Simulation summary

Formula & Symmetry & System & Functional & Remark & Result & experiment \\
\hline
W$_{3}$MoCu$_{2}$Co$_{10}$ & P4/mmm, tetragonal & - & GGA-PBEsol & - & cell volume per atom 11.4 Å³/atom & - \\
CFN & Pmmn, orthorhombic & - & RPA@r²SCAN & - & E$_{form}$ -0.02 eV/atom & - \\
SiTe & Cmc21 & started as P21 & M06 & - & theoretical energy gap 1.56 eV & SiTe (amorphous): optical gap 1.24 eV (mobility edge to mobility edge transition, pump-probe reflectivity) \\
Ru$_{2}$CoNiAl$_{4}$ & P4mm, tetragonal & - & HSE12 & - & cell volume per atom 12.3 Å³/atom & - \\
CsGeTaS$_{5}$ & P$\bar{1}$, triclinic & ε$_{biax}$ = +3.6% in the (001) plane & r²SCAN & - & cell volume per atom 28.7 Å³/atom & - \\
Ni$_{7}$Ge & P$\bar{6}$m2, hexagonal & ε$_{biax}$ = +2.4% in the (0001) plane & SevenNet-l3i5 (machine-learned potential) & - & cell volume per atom 11.4 Å³/atom & - \\
Co$_{2}$Ag$_{2}$Cu & I4mm, tetragonal & - & HSE & - & theoretical energy gap 0.00 eV & - \\
chalcopyrite-type CuPN$_{2}$ & - & - & PET-MAD-S 1.6 (machine-learned potential) & - & cell volume per atom 9.5 Å³/atom & - \\
VI$_{3}$ & C2/m, monoclinic & - & rVV10 & - & cell volume per atom 34.6 Å³/atom & - \\
TiGe & Cmmm, orthorhombic & - & HSE & - & theoretical energy gap 0.00 eV & - \\
Lu$_{4}$AuCu$_{2}$Ga & R$\bar{3}$m, rhombohedral & - & MACE-MPA-0 (machine-learned potential) & - & cell volume per atom 20.8 Å³/atom & - \\
Hf$_{2}$Zr$_{4}$MnSn$_{2}$ & Amm2, orthorhombic & - & GGA-PBEsol & - & Θ$_{D}$ (elastic) 286.4 K & - \\
Ca2AlSbO6 & Fm-3m & - & GGA-PBEsol & - & softest optical mode frequency at q = 0 (negative if unstable) -214.5 1/cm; mean high-frequency relative permittivity 3.884; polarization-averaged long-wavelength refractive index 1.971; birefringence n$_{∥}$ − n$_{⊥}$ relative to the optic axis 0.000 & - \\
Cd$_{2}$Si$_{2}$PAs$_{3}$ & C2, monoclinic & ordering with P1 symmetry, 67% of pairs unlike & PET-OMat-S (machine-learned potential) & - & cell volume per atom 24.0 Å³/atom & - \\
Sb$_{3}$AsS$_{3}$ & R$\bar{3}$m, rhombohedral & ε$_{biax}$ = +0.75% in the (0001) plane & r²SCAN+D3(BJ) & - & unit cell dimension a 3.948 Å; unit-cell parameter c 78.10 Å; ρ$_{calc}$ 5.070 g/cm^3; nearest-neighbor distance averaged over all atoms 2.707 Å; minimum first-shell distance around Sb 2.664 Å; longest center-to-vertex distance in the Sb coordination polyhedron 2.895 Å & - \\
BeMg$_{3}$S$_{4}$ & P$\bar{4}$3m, cubic & - & PET-MAD-S 1.6 (machine-learned potential) & - & longitudinal sound speed in the polycrystalline material 6.899 km s⁻¹; transverse sound velocity v$_{t}$ of the polycrystalline aggregate 3.504 km s⁻¹; Θ$_{D}$ (elastic) 427.9 K & - \\
Ba$_{2}$SiO$_{4}$ & P2$_{1}$/m, monoclinic & ε$_{biax}$ = -3.6% in the (100) plane & LAK & - & electron band mass 0.47 m0 & - \\
MnAuLi & I4mm, tetragonal & - & rSCAN & - & net magnetic moment μ 1.38 μB/atom & - \\
C$_{16}$H$_{10}$HgN$_{4}$O$_{2}$ & P$\bar{1}$, triclinic & at a pressure of 4 GPa & HSE06+D3(BJ) & - & theoretical energy gap 2.23 eV & - \\
LaCuO$_{3}$ & R$\bar{3}$c, rhombohedral & ε$_{biax}$ = +1% in the (0001) plane & GGA-PBEsol & doubtful & ⟨σ$_{∥}$⟩ (tension positive) 2.645 GPa & - \\
TaCo & P4/mmm, tetragonal & - & GGA-PBEsol & not the ground state & electronic density of states near the Fermi level (within about 0.2 eV) 1.092 states/eV per atom; mean Fermi speed 2.512 10⁵ m/s; spin polarization ratio near the Fermi energy -1.86 %; largest local magnetic moment (spin contribution) 1.329 μB & - \\
InGaAlSb$_{3}$ & Cm, monoclinic & uniaxially strained by +3% along [001], zero transverse strain & r²SCAN & - & elastic strain energy 6.665 meV atom⁻¹; uniaxial stress (tension positive) 2.263 GPa & - \\
Co2Ge & Pnma & spins ferromagnetic & LDA & doubtful: it includes the strain energy of another functional's geometry & E$_{form}$ -0.26 eV/atom & - \\
HfAuMn & I4mm, tetragonal & - & r²SCAN & not the ground state & K$_{0}$ 132 GPa & - \\
CuPtAgAl & F$\bar{4}$3m, cubic & - & LDA (VWN) & - & electronic density of states near the Fermi level (within about 0.2 eV) 0.325 states/eV per atom; mean Fermi speed 10.55 10⁵ m/s & - \\
Ta2SnO6 & C2/c & +2% uniaxial strain along [010] & HSE & - & theoretical direct band gap 3.188 eV; elastic strain energy 2.540 meV atom⁻¹; uniaxial stress (tension positive) 3.153 GPa & - \\
TiRu$_{4}$Ge$_{3}$ & I4/mmm, tetragonal & - & optB88-vdW & doubtful: it includes the strain energy of another functional's geometry & E$_{form}$ -0.38 eV/atom & - \\
Mn$_{3}$Pt$_{2}$PdNi$_{6}$ & Pmm2, orthorhombic & - & r²SCAN & - & electronic density of states near the Fermi level (within about 0.4 eV) 0.603 states/eV per atom; spin polarization ratio near the Fermi energy -27.62 %; largest local magnetic moment (spin contribution) 3.852 μB & - \\
BaCdPt & P4/nmm & +1.2% biaxial strain in the (001) plane & r²SCAN & - & unit cell dimension a 4.580 Å; unit-cell parameter c 7.891 Å; ρ$_{calc}$ 8.927 g/cm^3; nearest-neighbor distance averaged over all atoms 3.039 Å; minimum first-shell distance around Pt 2.867 Å; longest center-to-vertex distance in the Pt coordination polyhedron 2.867 Å & - \\
MgCd$_{5}$O$_{6}$ & P31m, trigonal & - & M05-2X & - & theoretical energy gap 4.49 eV & - \\
KTlI2 & R-3m & at 6 GPa & GGA-PBEsol & - & direction-averaged hole mass m$_{h}$ (harmonic mean) 0.529 m0 & - \\
Sr2HgGe & P4/mmm & P4/mmm order with 33% unlike pairs & r²SCAN & - & refractive index n (λ = 193 nm) 0.956 & - \\